Simulation summary

Rh₂Ir₃Si₃ (Pbam) | PBE | magnetization M: 0.00 μ_B/atom
MnSbO₄ (I4₁md) | r2SCAN | maximum local moment m_max: 3.41 μB | Js: 0.71 T | absolute DOS spin polarization at EF: 100 % | energy gain of the FM state over the most stable alternative spin configuration: 56.2 meV per magnetic atom
CsHg₂GaF₆ (I-4) | HSE06 | volume: 22.9 Å^3/atom
2H-AuAlO₂ | r²SCAN+rVV10 | crystal density: 9.64 g/cm^3 | signed distance to the hull of all other phases (positive above): 19 meV atom⁻¹ | atomisation energy per atom: 5.44 eV/atom
FeGaO₃ (R3m) | r²SCAN+U | crystal density: 5.49 g/cm^3; vs measured: FeGaO3 (orthorhombic, Pna21): density = 5.53 g/cm³ (single crystal, X-ray density, Ga(2-x)Fe(x)O3 with x near 1, X-ray diffraction)
BaPb₂TeO₆ (R-3) | r²SCANh | computed lowest direct bandgap: 4.41 eV | crystal density: 7.77 g/cm^3 | signed distance to the hull of all other phases (positive above): 40 meV atom⁻¹
RbMnCrF₆ (F-43m) | r2SCAN | heat of formation: -3.06 eV/atom
CrMnOsAl (F-43m) | r2SCAN | magnetization M: 0.01 μ_B/atom